C24H24N2O8 (P-1) | r2SCAN+rVV10 | average C Bader charge 0.34 e | average H Bader charge 0.17 e | average O Bader charge -1.24 e | average N Bader charge -1.18 e